Computed values

PBEsol run on In3Sb3Se4S2Te3, sheet (remark: doubtful: the cell and its end members may not have kept one structure) finished: enthalpy of mixing from the two-dimensional end members InSbSe2Te and InSbS2Te of the same structure type = 2.466 meV per atom
PBE run on Sr2GaVO6 (Fm-3m) finished: a-axis length = 7.771 Å
PBE run on ordered Ga0.75Al0.25N (C2/m), (010) slab, 4.5-Å-thick slab finished: calculated band gap E_g = 0.0 eV [measured: Ga0.75Al0.25N (alloy, amorphous): optical gap 4.1 eV (film, from transmission cutoff near 300 nm, UV-visible transmission)]
WC run on SnSi3 (R3m) (remark: doubtful: the gap is so narrow that the bands may be crossed or inverted) finished: calculated minimum direct band gap = 0.368 eV
PBE+D3(BJ) run on InGaTe2 (P63mc), sheet, 2 layers finished: cleavage energy E_cl = 0.3 J m-2
PBEsol run on Bi2Sb2Se3Te3, bromine incorporated on the tellurium sublattice (Br_Te) (site 2 of 3) in a sheet, 1 of 6 replaced finished: energy of substitution = -0.4 eV
PBE run on N4NbO4Ta3 (Cm) finished: formation energy per atom = -1.9 eV per atom
PBE+D3(BJ) run on MoW2S6 (Cm), sheet, 2 layers (remark: doubtful) finished: E_vac − E_CBM = 4.0 eV